{"compound": "AlN(000-1) contacted by ErSi", "method": "r²SCAN with HSE06 band edges", "remark": "this method failed its lab check; 4f levels left out", "φBn [eV]": 2.45, "φBp [eV]": 3.16}
{"compound": "CoAl(110) on HfO2(111) (baddeleyite structure)", "method": "r²SCAN+rVV10 with HSE06 band edges", "φBn [eV]": 1.74}
{"compound": "cubic SiGe(110) covered by hexagonal Hf(0001)", "method": "r²SCAN+rVV10 with HSE06 band edges", "remark": "this method failed a lab check: a barrier's change between two metals on one substrate", "φBn [eV]": 0.61, "φBp [eV]": 0.40}
{"compound": "diamond(001) contacted by Pd3B", "method": "r²SCAN with HSE06 band edges", "remark": "this method failed its lab check", "φBn [eV]": 4.28, "φBp [eV]": 1.01}
{"compound": "tetragonal ZnCN2(110) covered by C40 NbGe2(10-10)", "method": "r²SCAN+rVV10 with HSE06 band edges", "remark": "this method failed a lab check: a barrier's change between two metals on one substrate", "φBn [eV]": 2.40, "φBp [eV]": 2.52}
{"compound": "GaN(0001) contacted by Fe2B", "method": "r²SCAN with HSE06 band edges", "remark": "this method failed its lab check", "φBn [eV]": 1.31, "φBp [eV]": 1.84}
{"compound": "NiAl(110) coating on AlF3(01−12) (rhombohedral trifluoride type)", "method": "r²SCAN+rVV10 with HSE06 band edges", "φBn [eV]": 2.06}
{"compound": "1L-MoSSe (Se side down) contacted by Y(0001)", "method": "r²SCAN+rVV10 with HSE06 band edges", "remark": "this method failed a lab check: a barrier's change between two contacts, against spectra", "φBn [eV]": 0.655, "φBp [eV]": 1.292}
{"compound": "orthorhombic PbZrO3(100) covered by hexagonal Sc5Si3(10-10)", "method": "r²SCAN+rVV10 with HSE06 band edges", "remark": "this method failed a lab check: a barrier's change between two metals on one substrate", "φBn [eV]": 1.17, "φBp [eV]": 2.36}
{"compound": "cubic ScNiBi(100) covered by L12 ScRh3(100)", "method": "r²SCAN+rVV10 with HSE06 band edges", "remark": "this method failed a lab check: a barrier's change between two metals on one substrate", "φBn [eV]": 0.32, "φBp [eV]": -0.12}
{"compound": "a-Sc0.8Er0.2O1.5 gate dielectric on Si", "method": "r²SCAN with hybrid band edges", "remark": "a learned potential made the glass; this method failed its lab check; 4f levels left out", "conduction band offset (insulator relative to the semiconductor) [eV]": 1.636, "valence band offset (barrier for holes) [eV]": 3.205}
{"compound": "GaSb(110) contacted by IrGa", "method": "r²SCAN with HSE06 band edges", "remark": "this method failed its lab check", "φBn [eV]": 0.22, "φBp [eV]": 0.32}
{"compound": "Ta2B on InGaAs2(110)", "method": "r²SCAN with HSE06 band edges", "remark": "this method failed its lab check", "φBn [eV]": -0.21, "φBp [eV]": 0.72}
{"compound": "InGaP2(110) contacted by Cu", "method": "r²SCAN with HSE06 band edges", "remark": "this method failed a lab check: a barrier's change between two contacts on one III–V crystal; this method failed a lab check: a barrier's change between two nitrides or other such compounds on Si or Ge", "φBn [eV]": 0.84, "φBp [eV]": 0.90}
{"compound": "tetragonal PbTiO3(100) covered by CsCl-type NdCd(110)", "method": "r²SCAN+rVV10 with HSE06 band edges", "remark": "this method failed a lab check: a barrier's change between two metals on one substrate; 4f levels left out", "φBn [eV]": 0.20, "φBp [eV]": 2.66}
{"compound": "monoclinic ScTaO4(110) covered by C49 ZrSi2(010)", "method": "r²SCAN+rVV10 with HSE06 band edges", "remark": "this method failed a lab check: a barrier's change between two metals on one substrate", "φBn [eV]": 1.17, "φBp [eV]": 4.62}
{"compound": "W(110) on AlN(11−20) (wurtzite structure)", "method": "r²SCAN+rVV10 with HSE06 band edges", "φBn [eV]": 2.67}
{"compound": "cubic MgS(100) covered by cubic Co2MnGa(100)", "method": "r²SCAN+rVV10 with HSE06 band edges", "remark": "this method failed a lab check: a barrier's change between two metals on one substrate", "φBn [eV]": 0.55, "φBp [eV]": 3.28}
{"compound": "β-Ga2O3(100) contacted by LaOs2", "method": "r²SCAN with HSE06 band edges", "remark": "this method failed its lab check", "φBn [eV]": 0.19, "φBp [eV]": 4.00}
{"compound": "GaAs(001) contacted by PdSn", "method": "r²SCAN with HSE06 band edges", "remark": "this method failed its lab check", "φBn [eV]": 0.73, "φBp [eV]": 0.49}
{"compound": "cubic AlAs(110) covered by Td-WTe2(001)", "method": "r²SCAN+rVV10 with HSE06 band edges", "remark": "this method failed a lab check: a barrier's change between two metals on one substrate", "φBn [eV]": 0.87, "φBp [eV]": 1.11}
{"compound": "InAs(001) contacted by K", "method": "r²SCAN with HSE06 band edges", "remark": "this method failed a lab check: a barrier's change between two contacts on one III–V crystal; this method failed a lab check: a barrier's change between two nitrides or other such compounds on Si or Ge", "φBn [eV]": -0.65, "φBp [eV]": 0.90}
{"compound": "a-Ti0.6Ca0.4O1.16N0.29 gate dielectric on GaN", "method": "r²SCAN with hybrid band edges", "remark": "a learned potential made the glass; this method failed a lab check: barrier for electrons", "conduction band offset (insulator relative to the semiconductor) [eV]": 1.071}
{"compound": "TiN(001) on BaF2(111) (fluorite structure)", "method": "r²SCAN+rVV10 with HSE06 band edges", "φBn [eV]": 1.64}